Computed values

Formula, Symmetry, Method, Slope of wavenumber versus pressure for the highest mode at the Brillouin zone centre [cm⁻¹ per GPa], Mode Grüneisen parameter of the highest-frequency zone-center phonon, Raman pressure coefficient ∂ω/∂p (highest-frequency Raman line) [cm⁻¹ per GPa], min. mode Gruneisen parameter at Γ (wavenumbers over 50 cm⁻¹), Bulk modulus from hydrostatic compression [GPa], Highest Γ-point phonon frequency without LO–TO splitting [cm-1]
Tl2Ca2O5, Cmc21, r²SCAN, 4.80, 0.89, 4.80, 0.22, 108, 579